Calculated properties

| formula | space group | system | theory | result |
|---|---|---|---|---|
| SnBiO₂Cl | I4mm | - | TM | calculated band gap 1.6 eV |
| Mo | - | +0.5% uniaxial strain along [110] | spline MEAM (force field) | strain energy per atom 0.336 meV/atom; uniaxial tensile stress (negative in compression) 1.363 GPa |
| ordered Cd₀.₅Mg₀.₅S₀.₅Se₀.₅ | P3m1 | - | PET-OMat-S (machine-learned potential) | cell volume per atom 26 Å³ per atom |
| ordered CdGeP₀.₅Sb₀.₅As | C2 | - | HSE06 | me* 0.04 m₀ |
| GdGaO₃ | C2/m | - | PBEsol | average distance from Ga to its 4 nearest neighbors 1.949 Å; average distance from Gd to its 4 nearest neighbors 2.261 Å |
| AuCoO2 | R-3m | - | optB88-vdW | cell volume per atom 11 Å³ per atom |
| CrB | Cmcm | +2.4% shear strain between [100] and [010] | HSE06 | N(E) within ~0.2 eV of EF 0.411 states/eV per atom; Fermi-surface average of vF 4.966 10⁵ m/s; strain energy per atom 3.611 meV/atom; tangential stress 6.021 GPa |
| Nb₂Cr₃Mo | R3̄m | +0.5% biaxial strain in the (0001) plane | MN15-L | N(E) within ~0.2 eV of EF 1.154 states/eV per atom |